[HSE06] ordered NbW₀.₂Mo₀.₈ (P4/mmm): lowest optical phonon at the zone centre (negative if imaginary) = 43.04 cm⁻¹
[r²SCAN] Na₂ZnSiTe₄ (I4̄): volume = 32.8 Å³/atom
[PBEsol] CePd₂Al₃In₅ (Cm), -1.5% (100) biaxial strain: volume = 20.3 Å³/atom
[vdW-DF2] Ba2AgB2S6 (C2/m): theoretical band gap = 0.00 eV